Calculated properties

Ti5Si2Sb (I4/mcm) by PBEsol → crystal density 5.38 g cm⁻³, energy above the lowest-energy combination of other phases 10 meV/atom, electronic density of states at the Fermi level N(E_F) 0.95 per eV per atom
Rb2CO3 (P21/c) by r2SCAN → crystal density 3.55 g cm⁻³, energy above the lowest-energy combination of other phases -287 meV/atom, cohesive energy (E_coh) 4.81 eV per atom [measured: density = 3.47 g/cm³]
Pt2Bi3As (Pm), spin polarization neglected by r2SCAN → crystal density 12.20 g cm⁻³, cohesive energy (E_coh) 3.80 eV per atom, electronic density of states at the Fermi level N(E_F) 0.378 per eV per atom
MgGeSb2 (I-42d) by r2SCAN → crystal density 4.50 g cm⁻³, energy above the lowest-energy combination of other phases 76 meV/atom, cohesive energy (E_coh) 2.81 eV per atom
NaAg7Cr8Hf8S32 (Fmm2) by r2SCAN → crystal density 5.27 g cm⁻³, energy above the lowest-energy combination of other phases 14 meV/atom, cohesive energy (E_coh) 4.70 eV per atom
Sc7In3N2 (Cmmm) by r2SCAN → crystal density 5.11 g cm⁻³, energy above the lowest-energy combination of other phases 34 meV/atom, cohesive energy (E_coh) 4.86 eV per atom, electronic density of states at the Fermi level N(E_F) 0.47 per eV per atom
Pb2IrO6 (Pbcn) by r2SCAN → crystal density 9.84 g cm⁻³, energy above the lowest-energy combination of other phases 92 meV/atom, cohesive energy (E_coh) 4.22 eV per atom, electronic density of states at the Fermi level N(E_F) 0.16 per eV per atom
Ca6HfO8 (Fm-3m) by r2SCAN → crystal density 4.21 g cm⁻³, energy above the lowest-energy combination of other phases 12 meV/atom, cohesive energy (E_coh) 6.13 eV per atom
Sr2Pt2Cu (Immm) by r2SCAN → crystal density 9.21 g cm⁻³, energy above the lowest-energy combination of other phases -2 meV/atom, cohesive energy (E_coh) 4.49 eV per atom, electronic density of states at the Fermi level N(E_F) 0.31 per eV per atom
Dy3MoO7 (C2221) by r2SCAN → crystal density 8.05 g cm⁻³, energy above the lowest-energy combination of other phases 39 meV/atom
hollandite-type BaRu6O12 by r2SCAN → crystal density 6.73 g cm⁻³, energy above the lowest-energy combination of other phases 13 meV/atom, cohesive energy (E_coh) 5.26 eV per atom, electronic density of states at the Fermi level N(E_F) 0.30 per eV per atom
Tl3TaSe2S2 (P-421m) by r²SCAN+rVV10 → crystal density 7.19 g cm⁻³, energy above the lowest-energy combination of other phases 1 meV/atom, cohesive energy (E_coh) 4.08 eV per atom
Mn5Cd2Si (I4/mmm) by r2SCAN → crystal density 7.04 g cm⁻³, energy above the lowest-energy combination of other phases 89 meV/atom, cohesive energy (E_coh) 2.92 eV per atom, electronic density of states at the Fermi level N(E_F) 0.50 per eV per atom
Ag2HgSiTe3Se (Cm) by r²SCAN+rVV10 → crystal density 6.42 g cm⁻³, energy above the lowest-energy combination of other phases 45 meV/atom, cohesive energy (E_coh) 2.91 eV per atom
Sr3CrN3 (P63/m) by r2SCAN → crystal density 4.33 g cm⁻³, energy above the lowest-energy combination of other phases -44 meV/atom, cohesive energy (E_coh) 4.30 eV per atom, electronic density of states at the Fermi level N(E_F) 0.12 per eV per atom
PbSn2As2 (R-3m) by r²SCAN+rVV10 → crystal density 7.51 g cm⁻³, energy above the lowest-energy combination of other phases -16 meV/atom, cohesive energy (E_coh) 3.34 eV per atom, electronic density of states at the Fermi level N(E_F) 0.26 per eV per atom
CdIn2SeS3 (Imm2) by r2SCAN → crystal density 5.10 g cm⁻³, energy above the lowest-energy combination of other phases 13 meV/atom, cohesive energy (E_coh) 3.25 eV per atom
CaPb7 (P4/mmm) by r2SCAN → crystal density 10.11 g cm⁻³, energy above the lowest-energy combination of other phases 30 meV/atom, cohesive energy (E_coh) 2.89 eV per atom, electronic density of states at the Fermi level N(E_F) 0.40 per eV per atom
Ba3Nb4O12 (P4/mmm) by HSE06 → crystal density 6.18 g cm⁻³, energy above the lowest-energy combination of other phases 22 meV/atom
In5P3Te3 (Pmm2) by r²SCAN+rVV10 → crystal density 5.31 g cm⁻³, energy above the lowest-energy combination of other phases 17 meV/atom, cohesive energy (E_coh) 3.22 eV per atom
TiTa2 (I4/mmm) by r2SCAN → crystal density 12.70 g cm⁻³, energy above the lowest-energy combination of other phases 88 meV/atom, electronic density of states at the Fermi level N(E_F) 1.49 per eV per atom
Nb3SeS3 (P2_1/m) by r2SCAN → crystal density 5.40 g cm⁻³, energy above the lowest-energy combination of other phases -3 meV/atom, cohesive energy (E_coh) 5.62 eV per atom, electronic density of states at the Fermi level N(E_F) 0.43 per eV per atom
Hf7RuPd16Sn8 (Fm-3m) by r2SCAN → crystal density 11.88 g cm⁻³, energy above the lowest-energy combination of other phases 119 meV/atom, cohesive energy (E_coh) 5.08 eV per atom, electronic density of states at the Fermi level N(E_F) 0.41 per eV per atom
Sc15In16TiS48 (P1) by HSE06+D3 → crystal density 3.83 g cm⁻³, energy above the lowest-energy combination of other phases 53 meV/atom